DFT results

O6SbScV in No. 15 / r2SCAN+U / mean electron effective mass 3.50 m_e
Sc8PSe4S3 in R-3m / DFT (r2SCAN) / plasma frequency 3.54 eV / rms Fermi velocity 4.43 ×10⁵ m/s / resistivity times mean free path 19.1 ×10⁻¹⁶ Ω m² / lowest plasma frequency 2.75 eV / highest plasma frequency 3.87 eV / resistivity times mean free path along best axis 16.2 ×10⁻¹⁶ Ω m²
Ba2Ge3Sn in No. 69 / DFT (r2SCAN) / electrons per atom (filled shells, Ge 4s) 1.5 / band centre from the Fermi level (filled shells, Ge 4s) -8.40 eV / electrons per atom (filled shells, Ge 4p) 3.1 / band centre from the Fermi level (filled shells, Ge 4p) -2.73 eV
Au6Ca2Sr in No. 71 / DFT (r2SCAN) / electrons per atom (filled shells, Au 5d) 9.8 / band centre from the Fermi level (filled shells, Au 5d) -4.38 eV
Ag5AuF6 in No. 12 / DFT (r2SCAN) / distance to the next valence band 0.14 eV
AsSiY2 in No. 63 / DFT (r2SCAN) / colour CIELAB (L*) 67 / colour CIELAB (a*) -3 / colour CIELAB (b*) -4 / colour CIELAB (C*) 6
plutonium arsenide (PuAs) in No. 225 / r2SCAN+rVV10 / band centre from the Fermi level (filled shells, As 4p) -2.29 eV
Cr5Si2V in No. 115 / DFT (r2SCAN) / volume 11.6 Å³/atom
SmCo2Al8 in Pbam / DFT (r2SCAN) / plasma frequency 2.37 eV / rms Fermi velocity 3.03 ×10⁵ m/s / resistivity times mean free path 30.2 ×10⁻¹⁶ Ω m² / lowest plasma frequency 1.47 eV / highest plasma frequency 3.25 eV / resistivity times mean free path along best axis 18.7 ×10⁻¹⁶ Ω m²
Sr2CoZrO6 in Fm-3m / hybrid DFT (HSE06) / sizes of the largest moments within atomic spheres (Co) 0.98 μB
CsLiCuP in R3m / DFT (r2SCAN) / formation energy -0.46 eV/atom
ErPdGa2 in Cmcm / DFT (r2SCAN) / field gradient Vzz (Pd) -3.92 ×10²¹ V/m² / field gradient's asymmetry (Pd) 0.94 / quadrupole coupling size (Pd) 62.5 MHz / highest NQR line (Pd) 16.7 MHz / field gradient Vzz (Ga) 3.79 ×10²¹ V/m² / field gradient's asymmetry (Ga) 0.25
GaNiTi2 in No. 123 / DFT (r2SCAN) / unscreened plasma energy of free electrons 3.84 eV / least unscreened plasma energy over polarisations 2.70 eV / lowest plasmon 15.28 eV / sunlight absorbed by an opaque piece 44 % / daylight through a 10 nm film 21 % / width of hyperbolic range 0.00 eV
GePRh2 in No. 26 / DFT (r2SCAN) / mean Bader charge (Rh) -0.22 e / mean Bader charge (Ge) 0.51 e / mean Bader charge (P) -0.07 e
6R-lead diiodide / r2SCAN+rVV10 / electrons per atom (filled shells, Pb 6s) 2.0 / band centre from the valence band top (filled shells, Pb 6s) -6.92 eV / electrons per atom (filled shells, Pb 6p) 1.6 / electrons per atom (filled shells, I 5p) 5.3 / band centre from the valence band top (filled shells, I 5p) -1.57 eV
IrPt3 in R-3m / DFT (r2SCAN) / unscreened plasma energy of free electrons 7.49 eV / least unscreened plasma energy over polarisations 7.00 eV / plasmonic quality −ε1/ε2 at 633 nm 1.0 / sunlight absorbed by an opaque piece 18 % / daylight through a 10 nm film 14 % / width of hyperbolic range 0.00 eV
Cl6KPaTl in No. 163 / r2SCAN+rVV10 / mean Bader basin volume (K) 21.7 Å³ / mean Bader basin volume (Tl) 33.2 Å³ / mean Bader basin volume (Pa) 19.7 Å³ / mean Bader basin volume (Cl) 36.0 Å³
LaAg3(CN)6·3H2O in No. 193 / hybrid DFT (HSE06) / calculated band gap 3.24 eV
Bi3SeTe4Y8 in No. 166 / r2SCAN+rVV10 / bulk modulus 66 GPa
WMo3 in Cm / DFT (r2SCAN) / shear modulus 137 GPa / Young's modulus 353 GPa / Poisson ratio 0.29 / density 12.5 g/cm³ / hydrostatic bulk modulus 284 GPa / universal anisotropy index 0.20
MnO24P6Ti4 in No. 148 / r2SCAN+U / effective density of valence states at 300 K 4.8e+20 per cm³ / distance to the next valence band of its spin 0.00 eV / distance to the valence top of the other spin 0.11 eV
La3OS2 in P-3m1 / DFT (r2SCAN) / formation energy -2.58 eV/atom
Ag2NiGeS4 in P1 / DFT (r2SCAN) / elastic constant (C45) 0.8 GPa / elastic constant (C46) 0.4 GPa / elastic constant (C56) 5.2 GPa
In4Sn in No. 12 / DFT (r2SCAN) / plasma frequency 8.92 eV / rms Fermi velocity 13.9 ×10⁵ m/s / resistivity times mean free path 8.95 ×10⁻¹⁶ Ω m² / lowest plasma frequency 8.75 eV / highest plasma frequency 9.11 eV / resistivity times mean free path along best axis 8.62 ×10⁻¹⁶ Ω m²